Simulation summary

1. FeBi$_{2}$F$_{8}$ in #12, (001) face, 8.8 Å thick layer: HSE mean nearest-neighbour distance 2.096 Å, vertical distance between the film's topmost and bottommost nuclei 7.274 Å, shortest interatomic contact 2.017 Å
2. Hf$_{2}$IrNi$_{3}$Si$_{4}$ in #115, $\mathrm{Co_{Ni}}$ (8-fold site), 1/12 substitution: optB88-vdW DOS within ~0.4 eV of E$_{F}$ 0.335 states/eV per atom
3. iodine monochloride (ICl) in #8, neutral $\mathrm{V_{I}}$ (next to 1 Cl and 1 I), 32-atom supercell: r²SCAN+D3(BJ) total spin moment per cell 0.999 μB, max. atomic spin moment m$_{s}$ 0.119 μB
4. PbBi$_{2}$Te$_{2}$Se$_{2}$ in #10: HSE (remark: doubtful: it includes the strain energy of another functional's geometry) ΔE$_{mix}$ vs. R$\bar{3}$m PbBi$_{2}$Te$_{4}$ and R$\bar{3}$m PbBi$_{2}$Se$_{4}$ 23.67 meV/atom
5. Co5Pd3 in I4/mmm: PET-OMat-S (machine-learned potential) incompressibility 161 GPa
6. Cd$_{2}$Hg$_{2}$ZnSe$_{4}$S in #8: r²SCAN reciprocal of the direction-averaged inverse hole effective mass 0.128 mₑ, ΔE$_{mix}$ vs. Cm Cd$_{2}$Hg$_{2}$ZnS$_{5}$ and Cm Cd$_{2}$Hg$_{2}$ZnSe$_{5}$ 4.277 meV/atom
7. CsKPdH$_{4}$ in #119, (100) face, 15.2 Å thick layer: GGA-PBEsol E$_{vac}$ − E$_{VBM}$ 4.48 eV
8. Ga$_{2}$GeTe in #122, (110) face, 12.6 Å thick layer: r²SCAN+rVV10 conduction band minimum below the vacuum level 4.03 eV